DFT results

At the PBEsol on rescaled r²SCAN geometries level, a free-standing 2.3 nm diameter [110] nanowire of Au in Fm-3m (69 atoms per repeat, 300 K, current along the wire) (remark: not checked against measurements) shows a ballistic conductance of 48.4 G₀, a ballistic conductance normalised to cross-sectional area of 0.923 ×10¹⁵ S/m², a Sharvin conductance per unit area relative to the bulk value of 1.00 and an electrical conductivity normalized to the bulk value for the same constant relaxation time of 0.857.
At the RPBE on rescaled r²SCAN geometries level, a freestanding nanowire (growth direction [10-10], diameter 0.44 nm) of trigonal Pt2Al3 in No. 164 (longitudinal transport at 300 K, one 7-atom Al4Pt3 unit per period) (remark: not checked against measurements; partly reconstructed from the ideal cut; gapped, so only thermal carriers conduct and the value is very unsure) shows a ballistic conductance of 0.0440 G₀, a ballistic conductance normalised to cross-sectional area of 0.0217 ×10¹⁵ S/m², a Sharvin conductance per unit area relative to the bulk value of 0.0456 and an electrical conductivity normalized to the bulk value for the same constant relaxation time of 0.0200.
At the r2SCAN level, a freestanding nanowire (growth direction [100], diameter 0.57 nm) of tetragonal ditungsten nitride (W2N) in No. 141 (longitudinal transport at 300 K, one 9-atom W6N3 unit per period) (remark: not checked against measurements; partly reconstructed from the ideal cut; magnetic here, unlike the bulk, perhaps spuriously) shows a conductance in the ballistic limit (Fermi energy shifted by -0.2 eV) of 1.18 G₀, a conductance in the ballistic limit (Fermi energy shifted by -0.1 eV) of 0.632 G₀, a conductance in the ballistic limit (Fermi energy shifted by +0.1 eV) of 0.565 G₀ and a conductance in the ballistic limit (Fermi energy shifted by +0.2 eV) of 1.34 G₀.